Simulation summary

According to r2SCAN, SiC (silicon carbide) (space group P63mc, No. 186) (4H polytype, uniaxial strain perpendicular to (11-20), fixed lateral lattice parameters) has an initial uniaxial-strain modulus of 528 GPa. According to r2SCAN, a freestanding nanowire (growth direction [110], diameter 0.47 nm) of TiAl (titanium aluminide) (space group P4/mmm, No. 123) (indices of the four-atom cell, 3 atoms per repeat, as Al2Ti) (remark: the relaxation wasn't fully converged; magnetic here, unlike the bulk, perhaps spuriously) has an average relaxation-induced bond strain with respect to the ideal as-cut geometry of -2.7 % and a largest center-to-center distance between atoms across the nanowire of 2.8 Å. At the rev-vdW-DF2 level, the band of the Si-O stretch of OH bonded to Si (mixed with the motion of the slab's own bonds; the lower in wavenumber of 2 such; one mode per cell) at the reacting site before the step O-Hf(C5H5)(NMe2)2* → O-HfH(C5H5)(NMe2)* + MeN=CH2 (earlier: HfCp(NMe2)3 binds at O-H and loses NMe2 as HNMe2) on OH-terminated α-cristobalite SiO2(101) with 4.9 single Si-OH groups per nm² (1.6 nm² supercell) (remark: not checked against measurements) shows an infrared intensity per cell for polarization perpendicular to the surface of 27 km/mol. At the PBEsol + Landauer transport level, S substituting for Ru at the Σ5 (310)[001] symmetric tilt grain boundary in CsCl-type RuAl (1.18 solute atoms per nm²) (remark: the same calculation in r2SCAN missed its lab check on pure metals' clean boundaries; may not be converged) shows a ΔRA relative to the clean boundary of -0.25 fΩ m², a specific resistance (resistance × area) of 2.00 fΩ m², an average probability of electron reflection of 72.4 % and a G/A (Landauer) of 0.3622 ×10¹⁵ S/m².